Computed values

| Crystal | Symmetry | Theory | Result |
|---|---|---|---|
| rhombohedral lanthanum copper phosphide (LaCu4P2) | R-3m | r²SCAN | electrons per atom (filled shells, La 5d) 2.4; band centre from the Fermi level (filled shells, La 5d) -3.08 eV; electrons per atom (filled shells, La 4f) 0.2; band centre from the Fermi level (filled shells, La 4f) -2.26 eV; electrons per atom (filled shells, Cu 3d) 9.7; band centre from the Fermi level (filled shells, Cu 3d) -3.54 eV |
| orthorhombic Sc6Ir5Zn intermetallic | Immm | r²SCAN | electrons per atom (filled shells, Sc 3d) 1.9; band centre from the Fermi level (filled shells, Sc 3d) -2.69 eV; electrons per atom (filled shells, Ir 5d) 8.1; band centre from the Fermi level (filled shells, Ir 5d) -2.96 eV; electrons per atom (filled shells, Zn 3d) 9.9; band centre from the Fermi level (filled shells, Zn 3d) -7.54 eV |
| AuGaSn2 | R3m | r²SCAN | electrons per atom (filled shells, Au 5d) 9.6; band centre from the Fermi level (filled shells, Au 5d) -5.05 eV; electrons per atom (filled shells, Ga 4s) 1.4; band centre from the Fermi level (filled shells, Ga 4s) -5.61 eV; electrons per atom (filled shells, Ga 4p) 1.9; band centre from the Fermi level (filled shells, Ga 4p) -3.92 eV |
| monoclinic potassium yttrium actinium sulfide (K3YAc2S6) | C2/m | r2SCAN+rVV10 | electrons per atom (filled shells, K 3p) 6.0; band centre from the valence band top (filled shells, K 3p) -12.43 eV; electrons per atom (filled shells, Y 4d) 1.7; electrons per atom (filled shells, Ac 6d) 1.8; electrons per atom (filled shells, Ac 5f) 0.5; band centre from the valence band top (filled shells, Ac 5f) -1.76 eV |
| BaAg6In6 | Immm | r²SCAN | electrons per atom (filled shells, Ba 5p) 5.9; band centre from the Fermi level (filled shells, Ba 5p) -13.63 eV; electrons per atom (filled shells, Ag 4d) 9.8; band centre from the Fermi level (filled shells, Ag 4d) -5.10 eV; electrons per atom (filled shells, In 5s) 1.3; band centre from the Fermi level (filled shells, In 5s) -5.35 eV |
| monoclinic Ni3Pt4Zn2 intermetallic | C2/m | r²SCAN | electrons per atom (filled shells, Ni 3d) 8.8; band centre from the Fermi level (filled shells, Ni 3d) -1.97 eV; electrons per atom (filled shells, Pt 5d) 9.2; band centre from the Fermi level (filled shells, Pt 5d) -3.53 eV; electrons per atom (filled shells, Zn 3d) 10; band centre from the Fermi level (filled shells, Zn 3d) -7.33 eV |
| orthorhombic Ba(SeH)F | Amm2 | r²SCAN | electrons per atom (filled shells, Ba 5p) 6.0; band centre from the valence band top (filled shells, Ba 5p) -11.68 eV; electrons per atom (filled shells, H 1s) 0.6; band centre from the valence band top (filled shells, H 1s) -4.52 eV; electrons per atom (filled shells, Se 4p) 4.9; band centre from the valence band top (filled shells, Se 4p) -1.54 eV |
| hexagonal YNi2Cu3 intermetallic | P6/mmm | r²SCAN | electrons per atom (filled shells, Y 4d) 2.2; band centre from the Fermi level (filled shells, Y 4d) -2.89 eV; electrons per atom (filled shells, Ni 3d) 9.0; band centre from the Fermi level (filled shells, Ni 3d) -1.59 eV; electrons per atom (filled shells, Cu 3d) 9.7; band centre from the Fermi level (filled shells, Cu 3d) -3.32 eV |
| RbWOBr4 | C2/m | r2SCAN+U+rVV10 | electrons per atom (filled shells, Rb 4p) 6.0; band centre from the valence band top (filled shells, Rb 4p) -9.67 eV; electrons per atom (filled shells, W 5d) 3.6; band centre from the valence band top (filled shells, W 5d) -3.73 eV; electrons per atom (filled shells, O 2p) 4.8; band centre from the valence band top (filled shells, O 2p) -4.49 eV |
| BaLaPt2 | P4/mmm | r²SCAN | electrons per atom (filled shells, Pt 5d) 9.2; band centre from the Fermi level (filled shells, Pt 5d) -2.99 eV |
| monoclinic CuAl(SO4)2 | C2/m | r²SCAN | electrons per atom (filled shells, O 2p) 4.7; band centre from the valence band top (filled shells, O 2p) -5.67 eV |
| Sc5GeO5 | C2/m | r²SCAN | electrons per atom (filled shells, Sc 3d) 1.5; band centre from the Fermi level (filled shells, Sc 3d) -4.33 eV; electrons per atom (filled shells, Ge 4s) 1.3; band centre from the Fermi level (filled shells, Ge 4s) -9.49 eV; electrons per atom (filled shells, Ge 4p) 3.4; band centre from the Fermi level (filled shells, Ge 4p) -2.57 eV |
| monoclinic strontium gallium iridium oxide (SrGaIrO5) | C2/c | r²SCAN | electrons per atom (filled shells, Ga 4s) 0.5; band centre from the valence band top (filled shells, Ga 4s) -6.94 eV; electrons per atom (filled shells, Ga 4p) 0.8; band centre from the valence band top (filled shells, Ga 4p) -4.72 eV; electrons per atom (filled shells, Ir 5d) 6.3; band centre from the valence band top (filled shells, Ir 5d) -4.30 eV |
| CrMn6Ge6 | P6/mmm | r²SCAN | electrons per atom (filled shells, Ge 4p) 3.0; band centre from the Fermi level (filled shells, Ge 4p) -3.85 eV |
| tetragonal silver rhodium fluoride (AgRh2F11) | I4/mcm | r²SCAN | electrons per atom (filled shells, Ag 4d) 9.7; band centre from the Fermi level (filled shells, Ag 4d) -0.89 eV; electrons per atom (filled shells, Rh 4d) 6.4; band centre from the Fermi level (filled shells, Rh 4d) -4.55 eV; electrons per atom (filled shells, F 2p) 5.5; band centre from the Fermi level (filled shells, F 2p) -3.64 eV |
| tetragonal ZrNiGa2 intermetallic | I4mm | r²SCAN | electrons per atom (filled shells, Ga 4p) 2.3; band centre from the Fermi level (filled shells, Ga 4p) -3.76 eV |
| monoclinic Rb(NH3)2Se | C2/c | r2SCAN+rVV10 | electrons per atom (filled shells, Se 4p) 4.7; band centre from the Fermi level (filled shells, Se 4p) -2.12 eV |
| hexagonal RhIrCu intermetallic | P63mc | r²SCAN | electrons per atom (filled shells, Rh 4d) 8.2; band centre from the Fermi level (filled shells, Rh 4d) -3.07 eV; electrons per atom (filled shells, Ir 5d) 7.9; band centre from the Fermi level (filled shells, Ir 5d) -3.70 eV; electrons per atom (filled shells, Cu 3d) 9.7; band centre from the Fermi level (filled shells, Cu 3d) -2.80 eV |
| rhombohedral radium rhodium oxide (RaRh4O8) | R-3m | r²SCAN | electrons per atom (filled shells, Rh 4d) 7.2; band centre from the Fermi level (filled shells, Rh 4d) -2.70 eV; electrons per atom (filled shells, O 2p) 4.9; band centre from the Fermi level (filled shells, O 2p) -4.21 eV |
| Nb6SI9 | P-1 | r2SCAN+rVV10 | electrons per atom (filled shells, Nb 4d) 4.3; band centre from the valence band top (filled shells, Nb 4d) -1.99 eV; electrons per atom (filled shells, S 3p) 4.3; band centre from the valence band top (filled shells, S 3p) -5.61 eV; electrons per atom (filled shells, I 5p) 5.2; band centre from the valence band top (filled shells, I 5p) -3.29 eV |
| orthorhombic barium lanthanum copper sulfide (BaLaCuS3) | Pnma | r²SCAN | electrons per atom (filled shells, Ba 5p) 6.0; band centre from the valence band top (filled shells, Ba 5p) -12.44 eV; electrons per atom (filled shells, La 5d) 1.8; electrons per atom (filled shells, La 4f) 0.2; band centre from the valence band top (filled shells, La 4f) -1.54 eV; electrons per atom (filled shells, Cu 3d) 9.8 |
| Rb2Pu2ZrS6 | C2/m | r2SCAN+rVV10 | electrons per atom (filled shells, Rb 4p) 6.0; band centre from the valence band top (filled shells, Rb 4p) -11.40 eV; electrons per atom (filled shells, Pu 6d) 2.0; electrons per atom (filled shells, Pu 5f) 5.3; band centre from the valence band top (filled shells, Pu 5f) -0.59 eV; electrons per atom (filled shells, Zr 4d) 2.5 |
| triclinic VAu3Al intermetallic | P-1 | r²SCAN | electrons per atom (filled shells, V 3d) 3.9; band centre from the Fermi level (filled shells, V 3d) -1.33 eV; electrons per atom (filled shells, Au 5d) 9.6; band centre from the Fermi level (filled shells, Au 5d) -5.30 eV; electrons per atom (filled shells, Al 3p) 2.5; band centre from the Fermi level (filled shells, Al 3p) -4.83 eV |
| La2Au4Ga3Ge | P-4m2 | r²SCAN | electrons per atom (filled shells, Ga 4s) 1.3; band centre from the Fermi level (filled shells, Ga 4s) -6.56 eV; electrons per atom (filled shells, Ga 4p) 2.3; band centre from the Fermi level (filled shells, Ga 4p) -3.06 eV; electrons per atom (filled shells, Ge 4s) 1.5; band centre from the Fermi level (filled shells, Ge 4s) -8.77 eV |